r2SCAN+rVV10 gives CsBiHgTe3 [Cmcm] an electron effective mass along c of 0.047 mₑ and an electron effective mass me* along the a direction of 0.54 mₑ. r2SCAN+rVV10 predicts that CsMgScI6 [P312] has an electron eff. mass (ab plane) of 6.0 mₑ and an electron effective mass along c of 28 mₑ. DFT-r2SCAN predicts that CeBi2NpO8 [P-1] has a me* at 3° from the (100) plane normal of 3.8 mₑ and an electron effective mass me* (3° off the b-axis) of 9.4 mₑ. r2SCAN+rVV10 gives C4H5ErN2O7S [P21/c] an electron effective mass at 4° from [10−1] of 9.2 mₑ, a conduction-band effective mass along the [101] axis of 15 mₑ and an effective electron mass in the b direction of 26 mₑ. DFT-r2SCAN gives Ag2Hf(BO3)2 [C2/m] an electron effective mass at 7° from the c axis of 0.40 mₑ, an effective electron mass in the b direction of 0.41 mₑ and a me* at 7° from the (100) plane normal of 0.53 mₑ. DFT-r2SCAN gives K3ReO2(CN)4 [P-1] an electron effective mass at 6° from the c axis of 6.7 mₑ, an electron effective mass at 10° from [1−10] of 14 mₑ and an electron effective mass at 22° from [111] of 26 mₑ. DFT-r2SCAN predicts that Pu(TeO3)2 [P21/c] has an effective mass mn* for electrons 14° away from the a axis of 20 mₑ and an effective electron mass in the b direction of 41 mₑ. DFT-r2SCAN predicts that Pb2(CO3)Br2 (lead bromocarbonate) [P4/mbm] has an electron eff. mass (ab plane) of 0.54 mₑ and an electron effective mass along c of 0.53 mₑ. r2SCAN+rVV10 gives Sr2HfS4 [P21/m] an electron effective mass at 9° from the c axis of 0.47 mₑ, an effective electron mass in the b direction of 0.79 mₑ and a me* at 9° from the (100) plane normal of 0.98 mₑ. DFT-r2SCAN gives AlCr3VS8 [R3m] an electron eff. mass (ab plane) of 6.2 mₑ and an electron effective mass along c of 1.4 mₑ. DFT-r2SCAN gives KYb2F7 [Cmmm] an electron effective mass along c of 15 mₑ. r2SCAN+rVV10 gives Cs3Cd2GeCl9 [P-3m1] an electron eff. mass (ab plane) of 0.33 mₑ and an electron effective mass along c of 0.29 mₑ. r2SCAN+rVV10 gives AgInTe2 (silver indium telluride) [I-42d] an electron eff. mass (ab plane) of 0.078 mₑ and an electron effective mass along c of 0.073 mₑ. r2SCAN+rVV10 gives Mo2TeSe3 [P-6m2] an electron eff. mass (ab plane) of 0.52 mₑ and an electron effective mass along c of 19 mₑ. DFT-r2SCAN gives RbCoHfS3 [P21/m] an effective electron mass in the b direction of 0.32 mₑ, a me* at 9° from the (100) plane normal of 1.1 mₑ and an electron effective mass at 9° from the c axis of 3.3 mₑ. r2SCAN+rVV10 predicts that Rb3TmY2Se6 [C2/m] has an effective electron mass in the b direction of 0.47 mₑ, an electron effective mass me* along the a direction of 0.47 mₑ and an effective electron mass along c* of 0.69 mₑ. r2SCAN+rVV10 predicts that Cs2Pt3Se4 [Fmmm] has an electron effective mass me* along the a direction of 0.60 mₑ, an electron effective mass along c of 1.3 mₑ and an effective electron mass in the b direction of 2.1 mₑ. DFT-r2SCAN predicts that Na2(HF2)F2 [P2/m] has an electron effective mass me* along the a direction of 2.2 mₑ and an effective electron mass in the b direction of 17 mₑ. r2SCAN+U+rVV10 predicts that Pb2VCl6 [R-3] has an electron eff. mass (ab plane) of 0.69 mₑ and an electron effective mass along c of 0.41 mₑ. DFT-r2SCAN predicts that YBiO2Se [P21/m] has an electron effective mass at 9° from [10−1] of 0.48 mₑ, an effective electron mass in the b direction of 0.54 mₑ and an electron effective mass at 19° from [101] of 1.3 mₑ. r2SCAN+rVV10 predicts that C12H32Er2O22 [P-1] has an electron effective mass at 21° from [101] of 3.2 mₑ, an electron effective mass at 7° from [10−1] of 5.3 mₑ and an effective electron mass at 5° to the b* axis of 11 mₑ. r2SCAN+rVV10 gives BaLa2Se4 [Pnma] an effective electron mass in the b direction of 0.57 mₑ, an electron effective mass along c of 0.62 mₑ and an electron effective mass me* along the a direction of 0.81 mₑ. r2SCAN+U gives MgFe2(PO4)2 [P1] an electron effective mass at 22° from [01−1] of 28 mₑ and a me* at 25° from the (100) plane normal of 44 mₑ. r2SCAN+rVV10 predicts that CuNi(CN)4 (copper tetracyanonickelate) [Cmcm] has an effective electron mass in the b direction of 6.7 mₑ and an electron effective mass me* along the a direction of 6.7 mₑ.